Simulation summary

Q: What does HSE06 give for Al on Zr's site in monoclinic ZrO2 (P21/c) (charge 0, spin 1/2, about C1 symmetry, nucleus: Zr with 7 O at 2.03 to 2.34 Å, 2.34 Å from the atom with the most spin) (remark: a lower, rearranged state exists; the isotropic part is numerically unsure by about 3 MHz; the isotropic part lacks core polarization)?
A: The ⁹¹Zr hyperfine interaction tensor eigenvalue closest to zero is 8.17 MHz, the intermediate-magnitude principal value of the ⁹¹Zr hyperfine tensor is 8.59 MHz and the zirconium-91 principal hyperfine coupling (largest in magnitude) is 10.3 MHz.